vapor-phase Co(CO)3(NO) splitting into neutral Co(CO)2(NO) and CO fragments was studied in r2SCAN-D4//ωB97X-D3(BJ) (remark: not checked against measurements), where its D_0 equals 1.93 eV.

Within ωB97M-V//ωB97X-D3(BJ), homolytic cleavage of the Ga–F bond in gaseous GaF (remark: not checked against measurements) is found to have a D_0 of 5.96 eV.

Within CCSD(T)//ωB97X-D3(BJ), the gas-phase dissociation dmbd → CH3C(CH2)CCH2 + CH3 (parent molecule: 2,3-dimethyl-1,3-butadiene) (remark: not checked against measurements) is found to have a D_0 of 3.92 eV.

the gas-phase dissociation PHEt → PEt + H was studied in PBE0-D3(BJ)//ωB97X-D3(BJ) (remark: not checked against measurements), where its D_0 equals 3.13 eV.